Calculated properties

compound; space group; functional; result
rhombohedral Sr3Ir7Ga2 intermetallic; R-3m, rhombohedral; r2SCAN; "mean Bader basin volume (Sr) 16.2 Å³; mean Bader basin volume (Ir) 20.9 Å³; mean Bader basin volume (Ga) 12.2 Å³"
tetragonal AgAuZn5 intermetallic; P4/mmm, tetragonal; r2SCAN; "mean Bader basin volume (Ag) 18.4 Å³; mean Bader basin volume (Au) 23.7 Å³; mean Bader basin volume (Zn) 14.1 Å³"
orthorhombic lithium thallium thorium sulfide (LiTlThS3); Cmcm, orthorhombic; r2SCAN+rVV10; "mean Bader basin volume (Li) 3.4 Å³; mean Bader basin volume (Tl) 30.6 Å³; mean Bader basin volume (Th) 20.9 Å³; mean Bader basin volume (S) 31.9 Å³"
γ-brass Pt2Zn11; -; r2SCAN; "mean Bader basin volume (Pt) 20.1 Å³; mean Bader basin volume (Zn) 13.1 Å³"